Computed values

r2SCAN gives Ti3SiCN (P-3m1) a n(N 2p) per atom summed over filled states of 4.2 and a barycentre of the filled part of the N 2p band referenced to the Fermi energy of -5.51 eV.

r2SCAN predicts that orthorhombic YScGaGe (Amm2) has a n(Y 4d) per atom summed over filled states of 2.2, a barycentre of the filled part of the Y 4d band referenced to the Fermi energy of -1.96 eV, a n(Sc 3d) per atom summed over filled states of 1.7, a barycentre of the filled part of the Sc 3d band referenced to the Fermi energy of -1.45 eV, a n(Ga 4s) per atom summed over filled states of 1.1 and a barycentre of the filled part of the Ga 4s band referenced to the Fermi energy of -6.45 eV.

r2SCAN predicts that Sc2CrAuC (P4/mmm) has a n(C 2p) per atom summed over filled states of 3.5 and a barycentre of the filled part of the C 2p band referenced to the Fermi energy of -3.20 eV.

r2SCAN+U predicts that rhombohedral SrPuCl₆ (R3̄) has a n(Pu 6d) per atom summed over filled states of 2.2, a n(Pu 5f) per atom summed over filled states of 4.8, a Pu 5f-band center vs. VBM (occupied states) of -1.55 eV, a n(Cl 3p) per atom summed over filled states of 5.4 and a Cl 3p-band center vs. VBM (occupied states) of -1.32 eV.

r2SCAN predicts that tetragonal Co₅Ga₄Ge (P4/mmm) has a n(Co 3d) per atom summed over filled states of 8.0, a barycentre of the filled part of the Co 3d band referenced to the Fermi energy of -1.90 eV, a n(Ga 4s) per atom summed over filled states of 1.0, a barycentre of the filled part of the Ga 4s band referenced to the Fermi energy of -7.86 eV, a n(Ga 4p) per atom summed over filled states of 2.4 and a barycentre of the filled part of the Ga 4p band referenced to the Fermi energy of -4.71 eV.

r2SCAN predicts that tetragonal Ti₂ZnSb₃ (P4̄m2) has a n(Ti 3d) per atom summed over filled states of 3.0, a barycentre of the filled part of the Ti 3d band referenced to the Fermi energy of -1.49 eV, a n(Zn 3d) per atom summed over filled states of 10, a barycentre of the filled part of the Zn 3d band referenced to the Fermi energy of -7.57 eV, a n(Sb 5s) per atom summed over filled states of 1.7 and a barycentre of the filled part of the Sb 5s band referenced to the Fermi energy of -9.44 eV.

r2SCAN predicts that orthorhombic YSc₂Ag₄Si₄ (Immm) has a n(Y 4d) per atom summed over filled states of 2.2, a barycentre of the filled part of the Y 4d band referenced to the Fermi energy of -2.47 eV, a n(Sc 3d) per atom summed over filled states of 1.9, a barycentre of the filled part of the Sc 3d band referenced to the Fermi energy of -2.15 eV, a n(Ag 4d) per atom summed over filled states of 9.7 and a barycentre of the filled part of the Ag 4d band referenced to the Fermi energy of -5.84 eV.

r2SCAN gives tetragonal HfGa₂Al (I4̄m2) a n(Hf 5d) per atom summed over filled states of 3.4, a barycentre of the filled part of the Hf 5d band referenced to the Fermi energy of -2.25 eV, a n(Ga 4s) per atom summed over filled states of 1.0, a barycentre of the filled part of the Ga 4s band referenced to the Fermi energy of -6.29 eV, a n(Ga 4p) per atom summed over filled states of 2.1 and a barycentre of the filled part of the Ga 4p band referenced to the Fermi energy of -3.50 eV.